Formula & Symmetry & System & Functional & Remark & Result & expt. \\
\hline
Ac$_2$HfN$_2$S$_2$ & I4/mmm & - & DFT-PBEsol & - & elastic Debye temperature θ$_D$ 340.9 K & - \\
Ga$_8$Te$_3$Se & Amm2 & - & DFT-r2SCAN & - & DOS within ~0.4 eV of E$_F$ 0.282 states/eV per atom & - \\
Ti$_6$GaN & R$\bar{3}$ & - & DFT-HSE06 & - & DOS within ~0.2 eV of E$_F$ 0.471 states/eV per atom & - \\
Mn$_2$CoPt & P4/mmm & - & PET-OMat-S (machine-learned potential) & without LO-TO splitting & highest phonon wavenumber at q = 0 (without LO–TO splitting) 265 cm^-1 & - \\
Au$_2$AgSn & P4/mmm & - & HSE12s & without LO-TO splitting & highest phonon wavenumber at q = 0 (without LO–TO splitting) 134 cm^-1 & - \\
Hf$_3$GeSn$_2$ & P3m1 & - & DFT-HSE06 & - & calculated band gap 0.00 eV & - \\
Ba$_3$SiSe & Imma & - & PBE0 & - & average volume per atom 43.3 Å³ per atom & - \\
CsNaOsO$_4$ & I$\bar{4}$ & +1% uniaxial strain along [001] & SCAN+rVV10 & - & calculated band gap 1.30 eV & - \\
Ti4CoCu8Al3 & P4/mmm & - & MS-B86bl & - & DOS within ~0.4 eV of E$_F$ 0.559 states/eV per atom; spin polarization around the Fermi energy 5.56 %; largest atomic spin magnetic moment 1.715 μB & - \\
ZrNiSn half-Heusler & - & - & BLYP & - & G$_{Hill}$ 64.38 GPa; Young's modulus E in the Hill approximation 162.2 GPa; c$_{11}$ 209.4 GPa; c$_{12}$ 63.96 GPa; c$_{44}$ 59.35 GPa & shear modulus 75.1 GPa (half-Heusler, isotropic polycrystal, printed as c44, RUS), Young's modulus 187.7 GPa (half-Heusler, polycrystal, RUS) \\
NbSnS$_2$Se$_2$ & P$\bar{3}$m1 & - & LDA (VWN) & - & DOS within ~0.2 eV of E$_F$ 0.385 states/eV per atom & - \\
TaMnNi2 & P4/mmm & - & PET-OMat-S (machine-learned potential) & - & lowest optical phonon frequency at Γ (imaginary shown as negative) 149.9 cm^-1 & - \\
Zr$_3$TaCr$_8$ & R3m & - & DFT-r2SCAN & - & lattice parameter a 4.985 Å; c 24.45 Å; crystal density 8.242 g/cc; average nearest-neighbor distance 2.620 Å & - \\
Pd3Se4 & Fd-3m & on the lattice of Mn3Se4 & DFT (LDA) & - & DOS within ~0.4 eV of E$_F$ 0.553 states/eV per atom & - \\
Bi$_3$S$_4$ & C2/m & - & DFT (LDA) & doubtful: it includes the strain energy of another functional's geometry & ΔH$_f$ -0.37 eV/atom & - \\
LaLu$_2$TaO$_7$ & Cmcm & +0.75% biaxial strain in the (001) plane & DFT-HSE06 & - & calculated band gap 5.11 eV & - \\
CaZrIrAl & F-43m & - & MACE-MPA-0 (machine-learned potential) & without LO-TO splitting & highest phonon wavenumber at q = 0 (without LO–TO splitting) 303 cm^-1 & - \\
ZnNi$_3$S$_4$ & P$\bar{4}$3m & - & DFT-r2SCAN & - & ΔH$_f$ -0.32 eV/atom & - \\
MnSn$_2$ & P4/mmm & - & TM & not the ground state & ΔH$_f$ 0.05 eV/atom & MnSn2 (tetragonal, I4/mcm): formation enthalpy -27.4 kJ/mol (298 K) \\
Al$_4$SiO$_8$ & C2/m & -1.2% biaxial strain in the (001) plane & HSE06+BSE & - & binding energy E$_{bind}$ of the lowest momentum-direct exciton 0.666 eV; RI at 589 nm (incl. excitons) 1.735 & unstrained Al4SiO8 (2:1 mullite, Pbam): refractive index 1.66 (approximate average index) \\
SnCd5Se3TeS2 & Cm & - & DFT-r2SCAN & - & average volume per atom 23.6 Å³ per atom & - \\
Cd3Zn5S6Se2 & P3m1 & - & DFT-HSE06 & - & calculated band gap 1.84 eV & - \\
Ag2CuAl4 & R3m & -1% biaxial strain in the (0001) plane & DFT-PBEsol & - & average volume per atom 15.2 Å³ per atom & - \\
Sn$_3$STe$_2$ & Cm & - & HISS & - & calculated band gap 0.60 eV & - \\
ScHf$_3$Co$_8$ & R3m & - & MACE-MPA-0 (machine-learned potential) & - & compression modulus 171 GPa & - \\
RbNCO & R3m & - & optB88-vdW & without LO-TO splitting & highest phonon wavenumber at q = 0 (without LO–TO splitting) 2140 cm^-1 & - \\
Hf$_4$Ti$_2$SiGe$_3$ & Amm2 & -1.2% uniaxial strain along [100] & DFT-r2SCAN & - & average volume per atom 17.6 Å³ per atom & - \\
Au2I4BrCl & Pm & - & DFT (LDA) & - & calculated band gap 0.72 eV & - \\
Cd$_3$Zn$_2$Te$_5$ & Cm & -1.6% biaxial strain in the (100) plane & DFT-PBEsol & - & average volume per atom 30.7 Å³ per atom & - \\
C14 TiCr$_2$ & P6$_3$/mmc & -3% biaxial strain in the (0001) plane, other dimensions held & DFT-HSE06 & - & calculated band gap 0.00 eV & - \\
NaCdCl$_3$ & R$\bar{3}$ & - & DFT-PBEsol & - & ΔH$_f$ -1.41 eV/atom & - \\
BrCl$_2$Li$_2$Rb & Immm & +0.8% uniaxial deformation along [010] & DFT-HSE06 & - & longest Rb bond length in the first coordination shell 3.471 Å & - \\